Simulation summary

[DFT (PBEsol)] Hg2Yb (P6/mmm): calculated band-gap energy = 0.0 eV
[DFT (r2SCAN)] Pd5Fe3 (Cmmm): net spin moment = 1.4 μB per atom
[isotropic Eliashberg theory in PBEsol] Nb2ZrC3 (P-3m1): isotropic Migdal–Eliashberg critical temperature = 6.0 K
[DFT (r2SCAN)] (10-17)-oriented Ti2ScB4C surface (R-3m): specific surface energy = 3.1 J/m²
[DFT (r2SCAN)] (112)-oriented Al5ZnTa2 surface (P4/mmm): specific surface energy = 1.9 J/m²
[r²SCAN+rVV10] Ag5LaBa2Se6 (C2/m): mean atomic volume = 26 Å^3/atom
[PBEsol, with HSE06's band energies] hexagonal GaInO3: n-type weighted mobility μn(md*/m0)^(3/2) = 42 cm2/V·s, electron mobility along the c axis = 310 cm2/V·s
[r²SCAN+U] ReO3-type FeF3 (Pm-3m): calculated Eg^dir = 4.29 eV
[DFT (r2SCAN)] (110)-oriented Ti2CaO4 surface (Cmcm): vacuum work function = 2.2 eV
[DFT (r2SCAN)] ZrSn2O6 (Pbcn): G = 84 GPa, modulus of elasticity in tension = 219 GPa
[DFT (r2SCAN)] Ir2TiB2 (C2/m), non-spin-polarized: mean atomic volume = 12 Å^3/atom
[r²SCAN+rVV10] (112)-oriented Ga4Ba surface (I4/mmm): specific surface energy = 0.9 J/m²